Computed values

According to HSE06, an ordered ZnSe0.2Te0.8(11-20) slab [R3m] (8.5 Å film) has a calculated minimum direct band gap of 2.675 eV.
At the LDA level, Mo_{Hf} (next to 2 C and 4 N) in Hf2CN [P-1] (1 in 16) shows an average DOS within approximately ±0.4 eV of the Fermi level of 0.221 states/eV per atom.
According to optB88-vdW, a neutral Al vacancy (site 1 of 3) in WAl5 [P6322] (48-atom cell, W-rich) (remark: doubtful: it includes the strain energy of another functional's geometry) has a formation energy of 1.19 eV.
According to revTPSS, a diamond cubic Si(110) slab (5.8 Å film, hydrogen-capped) has a CBM depth below vacuum of 3.43 eV.
At the PBE level, the (100) facet of TaMo intermetallic [Cmmm] (6.4 Å film) (remark: doubtful: it includes the strain energy of another functional's geometry) shows a surface energy γ of 3.36 J/m2.
At the r2SCAN+rVV10 level, Sb_{Sn} (site 2 of 2) in titanium tin selenide TiSn3Se8 [P-3m1] (1 in 9) shows a calculated highest occupied to lowest unoccupied eigenvalue gap of 0.000 eV.
At the r²SCAN level, AgAlTe2 [I-42d] shows an elastic stiffness constant C44 of 24.31 GPa, a Poisson's ratio (Voigt–Reuss–Hill average) of 0.333, a polycrystalline longitudinal sound velocity of 3.671 km/s, a speed of sound (shear waves, polycrystal) of 1.836 km/s and a Θ_D (elastic) of 195.9 K.
According to PBEsol, alpha-Al has an average DOS within approximately ±0.4 eV of the Fermi level of 0.423 states/eV per atom.